DFT results

DFT-r2SCAN predicts that orthorhombic ZrPtAu$_{2}$ (Pmmn, orthorhombic) has a ΔE$_{f}$ of -0.7 eV atom⁻¹.